According to GGA-PBEsol, LuLaO3 (Pnma, no. 62) (+1.6% biaxial strain in (010), no Poisson relaxation) has an average nearest-neighbor distance of 2.252 Å, a minimum distance from La to its nearest neighbors of 2.372 Å and a distance from lanthanum to the furthest atom in its first coordination sphere of 3.028 Å.
At the GGA-PBE level, SnGeSi4O12 (C2, no. 5) (+2% biaxial strain in (001), no Poisson relaxation) shows an average nearest-neighbor distance of 1.657 Å, a minimum distance from Si to its nearest neighbors of 1.625 Å and a distance from silicon to the furthest atom in its first coordination sphere of 1.649 Å.
At the GGA-PBEsol level, GaSb3SeTe5 (Imm2, no. 44) (ε = +2% along [010], all other strain components zero) shows an average nearest-neighbor distance of 3.000 Å, a minimum distance from Ga to its nearest neighbors of 2.955 Å and a distance from gallium to the furthest atom in its first coordination sphere of 3.125 Å.
At the GGA-PBE level, Ti2YLaO6 (P4/mmm, no. 123) (fixed LaYAl2O6 cell) shows an average nearest-neighbor distance of 2.034 Å and an average distance from the Ti site to its 6 nearest neighbors of 1.882 Å.
According to GGA-PBEsol, NiCo3Si4 (R3, no. 146) (fixed Co3PtSi4 cell) has an average nearest-neighbor distance of 2.343 Å and an average distance from the Ni site to its 13 nearest neighbors of 2.581 Å.
According to GGA-PBEsol, Nb2ZrHf2N5 (Immm, no. 71) (+2.25% biaxial strain in (001), no Poisson relaxation) has an average nearest-neighbor distance of 2.242 Å, a minimum distance from N to its nearest neighbors of 2.217 Å and a distance from nitrogen to the furthest atom in its first coordination sphere of 2.277 Å.
At the GGA-PBEsol level, Ga7Cs (R-3m, no. 166) (ε = -4.5% along [1-100], all other strain components zero) shows an average nearest-neighbor distance of 2.670 Å, a minimum distance from Ga to its nearest neighbors of 2.507 Å and a distance from gallium to the furthest atom in its first coordination sphere of 2.866 Å.
At the GGA-PBEsol level, ordered Hf0.5Zr0.5Mo2N3 (C2/m, no. 12) (fixed HfZrTi4N6 cell) shows an average nearest-neighbor distance of 2.094 Å and an average distance from the Mo site to its 6 nearest neighbors of 2.164 Å.
At the GGA-PBEsol level, LiCo3O6 (C2/m) (+2% biaxial strain in the (001) plane, other dimensions held) shows an average nearest-neighbor distance of 1.902 Å, a minimum distance from Li to its nearest neighbors of 2.179 Å and a distance from lithium to the furthest atom in its first coordination sphere of 2.207 Å.
According to GGA-PBEsol, Ga5InP3Sb3 (Cm, no. 8) (fixed InGa5As3Sb3 cell) has an average nearest-neighbor distance of 2.494 Å and an average distance from the P site to its 4 nearest neighbors of 2.485 Å.
At the GGA-PBE level, SnBa2 (Pnma, no. 62) (ε = +4.5% along [001], all other strain components zero) shows an average nearest-neighbor distance of 3.642 Å, a minimum distance from Ba to its nearest neighbors of 3.607 Å and a distance from barium to the furthest atom in its first coordination sphere of 3.750 Å.
According to GGA-PBEsol, a nanosheet of Fe2AsCl (+0.8% uniaxial strain along the shortest lattice vector) has an average nearest-neighbor distance of 2.402 Å, a geometric thickness (center to center of the outermost atoms) of 3.417 Å, a minimum distance from Fe to its nearest neighbors of 2.399 Å, a distance from iron to the furthest atom in its first coordination sphere of 2.412 Å and a resulting in-plane strain in the transverse direction of -0.900 %.
According to GGA-PBEsol, SrGa2 (P6/mmm) (on the lattice of CaGa2) has an average nearest-neighbor distance of 2.727 Å and an average distance from the Sr site to its 12 nearest neighbors of 3.182 Å.
According to PBE+D3(BJ), ordered In0.125Ga0.875Te0.375Se0.625 (P3m1, no. 156) ([11-20], [0001] shear strain component = +3.38%) has an average nearest-neighbor distance of 2.530 Å, a minimum distance from In to its nearest neighbors of 2.618 Å and a distance from indium to the furthest atom in its first coordination sphere of 2.635 Å.
According to GGA-PBEsol, ordered Cd0.4Zn0.6S (R3m, no. 160) (-3% biaxial strain in (11-20), no Poisson relaxation) has an average nearest-neighbor distance of 2.311 Å, a minimum distance from Zn to its nearest neighbors of 2.267 Å and a distance from zinc to the furthest atom in its first coordination sphere of 2.321 Å.
At the GGA-PBE level, WTeMo2O12 (I4mm, no. 107) (+3% biaxial strain in (001), no Poisson relaxation) shows an average nearest-neighbor distance of 1.896 Å, a minimum distance from Te to its nearest neighbors of 1.951 Å and a distance from tellurium to the furthest atom in its first coordination sphere of 1.976 Å.
At the GGA-PBE level, a nanosheet of SnCdBr6 shows an average nearest-neighbor distance of 2.679 Å, a geometric thickness (center to center of the outermost atoms) of 3.117 Å, a lattice parameter along the a axis of 6.967 Å and an average distance from the Cd site to its 6 nearest neighbors of 2.810 Å.
According to GGA-PBEsol, Sc2InLaO6 (R3, no. 146) (fixed LaYSc2O6 cell) has an average nearest-neighbor distance of 2.137 Å and an average distance from the In site to its 6 nearest neighbors of 2.252 Å.
According to r²SCAN, a nanosheet of CuF2 (+1.2% equibiaxial in-plane strain) has an average nearest-neighbor distance of 1.912 Å, a geometric thickness (center to center of the outermost atoms) of 1.847 Å, a minimum distance from F to its nearest neighbors of 1.912 Å and a distance from fluorine to the furthest atom in its first coordination sphere of 1.923 Å.
According to GGA-PBE, Ni3Ru3Sc2C2 (P-4m2, no. 115) (+2% biaxial strain in (001), no Poisson relaxation) has an average nearest-neighbor distance of 2.162 Å, a minimum distance from Ru to its nearest neighbors of 2.027 Å and a distance from ruthenium to the furthest atom in its first coordination sphere of 2.076 Å.
At the GGA-PBE level, MgCaF4 (Cmmm, no. 65) (ε = +3.6% along [100], all other strain components zero) shows an average nearest-neighbor distance of 2.103 Å, a minimum distance from Ca to its nearest neighbors of 2.286 Å and a distance from calcium to the furthest atom in its first coordination sphere of 2.288 Å.
At the GGA-PBE level, Nb3Zr2C2N3 (I4mm, no. 107) (+3% biaxial strain in (100), no Poisson relaxation) shows an average nearest-neighbor distance of 2.257 Å, a minimum distance from C to its nearest neighbors of 2.208 Å and a distance from carbon to the furthest atom in its first coordination sphere of 2.418 Å.
According to GGA-PBEsol, WHf3O8 (Cmmm) (on the lattice of WTi3O8) has an average nearest-neighbor distance of 1.944 Å and an average distance from the Hf site to its 6 nearest neighbors of 1.991 Å.
At the r²SCAN level, ordered In0.6Al0.4As (R3m, no. 160) (+2% biaxial strain in (0001), no Poisson relaxation) shows an average nearest-neighbor distance of 2.566 Å, a minimum distance from As to its nearest neighbors of 2.463 Å and a distance from arsenic to the furthest atom in its first coordination sphere of 2.672 Å.
According to r²SCAN, orthorhombic Ti2La2O7 (Cmc21, no. 36) ([010], [100] shear strain component = +1.2%) has an average nearest-neighbor distance of 1.973 Å, a minimum distance from La to its nearest neighbors of 2.418 Å and a distance from lanthanum to the furthest atom in its first coordination sphere of 3.083 Å.
At the GGA-PBEsol level, SnCa2O4 (Pbam, no. 55) ([100], [010] shear strain component = +2.4%) shows an average nearest-neighbor distance of 2.154 Å, a minimum distance from Ca to its nearest neighbors of 2.322 Å and a distance from calcium to the furthest atom in its first coordination sphere of 2.786 Å.
According to GGA-PBE, TaYO4 (I41md, no. 109) (fixed ScTaO4 cell) has an average nearest-neighbor distance of 1.970 Å and an average distance from the Y site to its 6 nearest neighbors of 2.162 Å.
At the GGA-PBE level, Au2CaSi2 (I4/mmm, no. 139) (fixed LaAu2Si2 cell) shows an average nearest-neighbor distance of 2.648 Å and an average distance from the Ca site to its 16 nearest neighbors of 3.350 Å.
At the GGA-PBEsol level, ordered Hf0.5Ti0.5S2 (Pmmn, no. 59) (fixed HfZrS4 cell) shows an average nearest-neighbor distance of 2.489 Å and an average distance from the Ti site to its 4 nearest neighbors of 2.462 Å.
According to GGA-PBEsol, GaNaTe2 (I4/mcm, no. 140) (fixed NaInTe2 cell) has an average nearest-neighbor distance of 2.892 Å and an average distance from the Ga site to its 4 nearest neighbors of 2.680 Å.
At the PBE+D3(BJ) level, ordered In0.5Ga0.5S (R3m, no. 160) (fixed InGaSe2 cell) shows an average nearest-neighbor distance of 2.495 Å and an average distance from the S site to its 3 nearest neighbors of 2.495 Å.
According to r²SCAN, TiWAl6 (C2/m) (+3% uniaxial strain along [010], other dimensions held) has an average nearest-neighbor distance of 2.721 Å, a minimum distance from Ti to its nearest neighbors of 2.725 Å and a distance from titanium to the furthest atom in its first coordination sphere of 2.856 Å.